Computed values

amorphous InGaZnO4 generated with a cooling rate of 3 K/ps, O atom (bonded to 1 In, 2 Ga and 1 Zn; 2.74 Å from the defect) at an O vacancy (charge 0; the missing O was bonded to 1 In, 1 Ga and 2 Zn; nearest metals Ga at 1.6 Å, Zn at 1.9 Å, Zn at 2.5 Å, In at 2.5 Å and Ga at 3.5 Å) by r2SCAN (remark: such values missed their lab check; a learned potential made the glass) → quadrupole coupling C_Q of ¹⁷O -3.68 MHz, field-gradient asymmetry η 0.56